formula	theory	remark	Ea,app (from the gas-phase reactant) [eV]
CH3F* → CH3* + F* elementary reaction on Si-terminated ZrSi2 ((021) facet, axes c < a < b)	RPBE//rev-vdW-DF2	a structure isn't fully relaxed	0.95